Simulation summary

Compound; Symmetry; System; Method; Strain energy per atom [meV/atom]; σ (uniaxial, tension positive) [GPa]
Mg2BaSeS2; Immm; +1.5% uniaxial strain parallel to [001]; optB88-vdW; 1.380; 1.169
ε-InSe; -; -3% uniaxial strain parallel to [0001]; rev-vdW-DF2; 2.517; -0.900